## Ag2 Be1 Se4 Sn1 in I-4, #82
RS-DDH results
calculated smallest direct gap: 1.315 eV

## Ag2 O4 Si1 Zn1 in Pc, #7, uniaxially strained by +1% along [001]
r2SCAN meta-GGA results
remark: without LO-TO splitting
top optical phonon: 929 cm-1